compound, space group, system, functional, remark, result
zinc-blende GaAs, F-43m, "B on Ga's site, charge 0, Td symmetry, local vibrational mode: the only one, 3-fold degenerate", PBEsol at r2SCAN's lattice, -, "ω_harm (64-site cell, 1 k-point) 506 cm-1"
"amorphous Si36N22C28H54 (SiCN:H, [H] = 39 at.%)", -, "reaction Si-N + H2S → Si-SH + H-N of one molecule with one Si-N bond, one typical scissile bond of 1.81 Å, first coordination shell of the attacked Si: 1 H, 1 N, 2 C, of the leaving N: 3 Si at 109° and 123° from the bond", rev-vdW-DF2 on r2SCAN+rVV10 geometries, the same calculation in r2SCAN+rVV10 missed its lab check on reaction energies; the glass is a bond-switching model; includes a lasting rearrangement of the glass, "energy of reaction from the separated gas molecule and glass, negative when energetically favored 0.33 eV"
two-step thermal ALD recipe for Ru on Ru(0001) (Ru(η4-C4H6)(PhEt) → HCOOH), -, "doses: 10 Pa for 2 s then 100 Pa for 10 s, with 5 s purges, PhEt: ethylbenzene", a mean-field microkinetic model on rev-vdW-DF2 (worse than guessing on published processes), "this model missed its lab check; the precursor already loosens a ligand as it lands; the model has no sink for the precursor's carbon, so any that stays limits growth; no growth of Ru, with solid C favoured; that may be false, as this functional puts deposition too far uphill; not yet steady", net growth per cycle (GPC) of Ru at 100 °C 0.0053 atoms/nm²
molybdenum on the boron site in freestanding monolayer h-BN, -, -, r2SCAN+rVV10, such values missed their lab check, charge-state transition level (+1/0) referenced to the VBM 0.40 eV; (+1/0) charge transition level relative to the vacuum level -5.64 eV
gas-phase dissociative electron attachment e⁻ + ScCl2(OEt) → ScCl2 + OEt⁻, -, -, r2SCAN-D4//ωB97X-D3(BJ), not checked against measurements, thermodynamic threshold energy at 0 K 3.48 eV
amorphous HfO2 with 6.7 OH/nm², -, "reaction [C4H9S]* + Hf(MeCp)2Me2 → Me* + [C4H9S]Hf(MeCp)2Me (Hf(MeCp)2Me2 = dimethylbis(methylcyclopentadienyl)hafnium) at a full inhibitor layer of butanethiol (bound by BuSH + OH* → C4H9S* + H2O; 3.3 per nm²), less one molecule per cell,, cell footprint 1.19 nm², gas pressure set to 10 Pa", transition-state theory on rev-vdW-DF2//r2SCAN+rVV10, not checked against measurements; one patch of a glass that a learned potential made; with estimated vibrations, log10 of the rate constant from the adsorbed state in s⁻¹ at 250 °C -1.8
cluster of 2 Al atoms on a 4H-SiC(0001) surface whose top-layer Si atoms are each terminated by a single H, -, "lowest-energy structure found, unreacted with the surface", HSE06+D3(BJ)//r2SCAN+rVV10, the same calculation in r2SCAN+rVV10 missed its lab check, "E_b = [n E_adatom/slab − E_cluster/slab − (n − 1) E_slab]/n 0.70 eV; energy to remove one atom from the cluster as an isolated adatom 1.41 eV; per-atom atomisation energy of the adsorbed cluster into gas-phase atoms, leaving the clean slab 1.25 eV"
third transition state in the aqueous cleavage of the Ge-Ge bond of GeH(GeH3)F-GeH3 (a cluster model of germanium) by water, -, "3 further explicit waters, in pure water, associative path; at this point: H transfer", B3LYP-D4/C-PCM, -, length of the Ge–Ge bond to the leaving group 4.602 angstrom; modulus of the imaginary frequency ω_i 724 cm-1
"Ca-Si codoped zincblende GaN with 25% and 25% of the cations replaced, respectively", -, "zero stress, one Ga24Ca12Si12N48 special quasirandom structure (SQS)", r2SCAN+rVV10, -, effective CN of N 3.0; average length of bonds to N 1.882 angstrom
the second transition state in the aqueous cleavage of the Si-H bond of Si(GeH3)2F-H (a cluster model of SiGe) by HF2⁻, -, "3 further explicit waters, etchant at 1 mol/L, associative path; at this point: Si-F forms and H transfer", B3LYP-D4/C-PCM, -, Si-H bond distance (bond to the leaving group) 1.504 angstrom; modulus of the imaginary frequency ω_i 225 cm-1; Si···F distance for the bond being formed 2.263 angstrom; ∠(incoming group···central atom–leaving group) 177 deg
"Mo(110), with half a layer of O in threefold hollows (2×1)", -, "N atom (bonded to 5 Mo of the surface) of reacted NF3 (split into N (on Mo) and 3 × F (on Mo)), coverage 0.89 per nm²", r2SCAN on r2SCAN+rVV10 geometries, other products may be lower, "ground-state Bader charge of N -1.42 e; QTAIM charge of N in the presence of the core hole, including the hole's charge -1.26 e; screening electrons gained by the adsorbate with the core hole (Bader count, which overstates charge transfer) 0.86"
O-doped (10-11)[1-210] symmetric tilt GB in hcp Ti, -, "most stable site, solute coverage of 1 atom per 0.78 nm²", r2SCAN, -, shortest O-Ti distance from the solute 2.05 angstrom; Voronoi atomic volume of segregated O 8.9 Å^3
"Ba,Ta-codoped polar orthorhombic Hf0.5Zr0.5O2 (Pca2₁) with 6.25% Ba and 12.5% Ta on the cation sites", -, "σ = 0, Hf13Zr13Ta4Ba2O64 SQS (one configuration), monodomain, direction 1 = longest axis, direction 3 = +P defined from the fluorite structure", r2SCAN, not checked against measurements, C44 84 GPa; C55 71 GPa; C66 102 GPa
a-In–Ga–Zn–O with cation ratio In:Ga:Zn = 1:3:6, -, "Zn atom (neighbours O at 1.85, 1.90 and 1.93 Å; nearest metal Ga at 3.18 Å; 2.32 Å from the defect) at an O vacancy (charge +2; the missing O was bonded to 1 In and 2 Zn; nearest metals In at 2.1 Å, Zn at 2.3 Å, Zn at 3.0 Å, Ga at 3.3 Å and Zn at 3.4 Å)", HSE06 ΔSCF on r2SCAN geometries, "not checked against measurements; a learned potential made the glass; without the cell's charged background, about 0.2 eV higher per unit of positive charge", Zn 2p core-level binding energy shift relative to the Zn average in the defect-free film 0.80 eV
hexagonal La2O3, P-3m1, "C on La's site, charge +1, on the O site with 4 La at 2.37 to 2.45 Å, atom: O with 1 C at 1.31 Å and 3 La at 2.68 to 2.98 Å, 1.3 Å from the defect", HSE06 ΔSCF on r2SCAN geometries, such values missed their lab check, O 1s XPS chemical shift vs. the equivalent site in the defect-free crystal 2.53 eV; O 1s core-level shift with respect to the site-averaged pristine bulk value 2.66 eV
0.25 ML O(fcc)/Ir(111)-(2×2), -, "surface Ir atom (bonded to 9 Ir, and to F of the adsorbate; 1.2 Å below the adsorbate-free surface's top heavy atom) beside reacted CF2 (split into CF (on Ir and O) and F (on Ir)), coverage 0.98 × 10¹⁴ cm⁻²", r2SCAN+rVV10, other products may be lower, smallest bonded Ir–Ir distance 2.68 angstrom; longest Ir–Ir bond 2.75 angstrom; Ir(surface)-F(adsorbate) bond distance 1.95 angstrom
one Mo atom on free-standing graphene with a Stone-Wales defect, -, where it lands, r2SCAN+rVV10, this method missed its lab check, "atom–sheet distance, measured from the sheet's mid-plane 1.32 angstrom"
reaction CCHCHC* → CHCHC* + C* on Mo/Si-terminated tetragonal MoSi2(110), -, -, rev-vdW-DF2, not checked against measurements, reaction energy with each species adsorbed separately 0.03 eV
amorphous InGaZnO4 (cooled at 3 K/ps), -, "Ga atom (bonded to 4 O; to 5 O without the defect; 3.88 Å from the defect) at an O vacancy holding two H (charge +2; as one H on metal and a hydroxyl; the missing O was bonded to 2 In and 1 Ga; nearest metals Ga at 1.9 Å, In at 2.0 Å, In at 2.3 Å, Ga at 3.3 Å and Zn at 3.6 Å)", LAK on r2SCAN geometries, such values missed their lab check; a learned potential made the glass, quadrupole interaction constant C_Q of the ⁷¹Ga nucleus 17.9 MHz
amorphous Al2O3 with 7.2 OH per nm², -, "reaction O-H* + MoCl5 → O-MoCl4* + HCl at a full inhibitor layer of ethanethiol (bound by EtSH + OH* → C2H5S* + H2O; 4.5 per nm²), 1.11 nm² cell, gas at 10 Pa", transition-state theory on rev-vdW-DF2//r2SCAN+rVV10, not checked against measurements; an unconfirmed saddle; one patch of a glass that a learned potential made; the slab has a lower form; with estimated vibrations, log10 of the rate constant from the adsorbed state in s⁻¹ at 400 °C -2.8
aqueous cleavage of the Ge-O bond of GeH2(GeH3)-OH (a cluster model of germanium) by H2O2 (keeping its O-O bond), -, "3 extra explicit H2O, [etchant] = 1 M, associative pathway", ωB97M-V/C-PCM//B3LYP-D4, this method missed its lab check, complexation free energy at 25 °C (reactant complex minus separated reactants) 21.1 kJ mol⁻¹; ΔG of the adduct intermediate with respect to the separate reactants at 25 °C 104.2 kJ mol⁻¹; ΔG of the product complex vs. separated reactants (25 °C) 24.3 kJ mol⁻¹
a-In–Ga–Zn–O with cation ratio In:Ga:Zn = 2:1:1, -, "O atom (bonded to 3 In and 1 Zn; 3.22 Å from the defect) at an O vacancy (charge 0; the missing O was bonded to 3 In and 1 Zn; nearest metals Zn at 1.7 Å, In at 2.1 Å, In at 2.1 Å, In at 2.6 Å and In at 3.5 Å)", r2SCAN, not checked against measurements; a learned potential made the glass; with the core hole its sign may differ, initial-state O 1s core-level shift (CLS) from the mean O binding energy in the defect-free film -0.03 eV; defect-induced initial-state shift in the O 1s binding energy of the same atom 0.06 eV
Hf0.5Zr0.5O2:Er (6.25 cat%) in the monoclinic P21/c phase with compensating V_O on 1.56% of sites, -, "coherent with the (111) plane of the polar phase at 0% biaxial strain, in its own most stable orientation, one SQS supercell (Hf15Zr15Er2O63)", r2SCAN+rVV10, not checked against measurements; the monoclinic phase is strongly distorted, "⟨ε^S⟩, static relative permittivity 25.9; low-frequency clamped dielectric constant normal to the film, long axis at about 55° and twofold axis at about 55° to the normal, normal within its acute angle 24.0; mean electronic dielectric constant 4.67; lowest principal clamped static permittivity ε^S 17.3; intermediate principal value of the clamped static dielectric tensor 24.1; largest principal static ε_r at constant strain 36.4"
MFM capacitor of tetragonal (P4mm) PbTiO3 (001) with its Rh-terminated RhAl(001) top and bottom electrodes shorted, -, "16 cation planes thick, ending in TiO2 below and PbO above, CsCl-type RhAl strained to fit the film, abrupt single-domain model, polarized away from the top interface, planes counted from the interface that the polarization points away from", r2SCAN+rVV10, not checked against measurements; the electrode is strained by up to 7.8%, "layer-projected DOS at the Fermi energy, cation layer 1 0.23 per eV per cation; layer-projected DOS at the Fermi energy, cation layer 2 0.080 per eV per cation; layer-projected DOS at the Fermi energy, cation layer 3 0.011 per eV per cation; layer-projected DOS at the Fermi energy, cation layer 4 0.0036 per eV per cation; layer-projected DOS at the Fermi energy, cation layer 5 0.00047 per eV per cation; layer-projected DOS at the Fermi energy, cation layer 6 0.00020 per eV per cation"
dissociation of adsorbed AlBr2Cl into AlBrCl* and Br* on Al-terminated Al3Ta(110), -, -, harmonic transition-state theory on optB88-vdW//rev-vdW-DF2, the same calculation in rev-vdW-DF2 missed its lab check on barriers, log10(k_f/s⁻¹) at 200 °C 8.3; log10(k_f/s⁻¹) at 300 °C 9.1; log10(k_f/s⁻¹) at 400 °C 9.7; base-10 logarithm of the per-site reverse rate constant in s⁻¹ at 300 °C and unit coverages 11.7; log10 of the reaction probability per gas-surface collision at 300 °C 0.0
Dy2O3, "Ia-3, no. 206", P in an interstitial position (P_i), r2SCAN, -, Bader charge on P for defect charge state q = +5 3.87 e; Bader charge on P for defect charge state q = +3 2.30 e; Bader charge on P for defect charge state q = +1 0.82 e; Bader charge on P for defect charge state q = -1 -0.43 e; Bader charge on P for defect charge state q = -3 -1.65 e
"Sc-substituted Pbca ZrO2 (antipolar orthorhombic), Sc/(all cations) = 6.25%, compensating O vacancy site fraction = 1.56%", -, "coherent with the (111) plane of the polar phase at +1% biaxial strain, in its own most stable orientation, one SQS supercell (Zr30Sc2O63)", HSE06 on r2SCAN+rVV10 geometries, not checked against measurements, calculated energy band gap (counting any defect levels) 5.0 eV
amorphous SiO2 with 4.1 OH per nm², -, "reaction O-[C3H9Si]* + HfI4 → O-HfI3* + [C3H9Si]I at a full inhibitor layer of (dimethylamino)trimethylsilane (bound by SiMe3(NMe2) + H* → SiC3H9* + C2H7N; 2.8 per nm²), less one molecule per cell,, 1.45 nm² cell, gas at 10 Pa", transition-state theory on optB88-vdW//r2SCAN+rVV10, not checked against measurements; an unconfirmed saddle; one patch of a glass that a learned potential made; the slab has a lower form; with estimated vibrations, "log10 of the net rate per site in s⁻¹ at 150 °C, ignoring competing reactions -17.8; log10 of the net rate per site in s⁻¹ at 250 °C, ignoring competing reactions -14.7; log10 of the net rate per site in s⁻¹ at 350 °C, ignoring competing reactions -12.5"
an isolated pair of neutral Cl and Rh atoms, -, "lowest electronic state found, relative to the separate atoms", scalar-relativistic CCSD(T), not checked against measurements, energy relative to the separated atoms at R = 0.3 Å 5438.3 eV; energy relative to the separated atoms at R = 0.35 Å 3777.3 eV; energy relative to the separated atoms at R = 0.4 Å 2629.2 eV; energy relative to the separated atoms at R = 0.45 Å 1880.3 eV; energy relative to the separated atoms at R = 0.5 Å 1382.7 eV; energy relative to the separated atoms at R = 0.6 Å 795.0 eV
isolated neutral Zr–I atom pair, -, lowest-energy electronic solution found, scalar-relativistic r2SCAN, -, E_HOMO at R = 2.4 Å -3.45 eV
clean β-Si3N4(0001) slab, -, "P atom (bonded to 3 H, and to Si of the surface) of intact adsorbed PH3, coverage 0.67 × 10¹⁴ cm⁻²", PBEsol ΔSCF on r2SCAN+rVV10 geometries, "not checked against measurements; the surface is metastable, as it has a lower form; at best metastable, as a reacted form is lower", XPS chemical shift of P 2p3/2 vs. P bonded to 3 H in PH3(g) 0.40 eV
gaseous Al(NEtMe2), -, name: (ethyldimethylamine)aluminium, binary-encounter-Bethe (BEB) theory on Hartree-Fock orbitals with an ωB97M-V threshold, not checked against measurements, Maxwellian electron-impact ionization rate coefficient at T_e = 2 eV 8e-15 m³/s; Maxwellian electron-impact ionization rate coefficient at T_e = 3 eV 2.3e-14 m³/s; Maxwellian electron-impact ionization rate coefficient at T_e = 5 eV 6.7e-14 m³/s; Maxwellian electron-impact ionization rate coefficient at T_e = 10 eV 1.9e-13 m³/s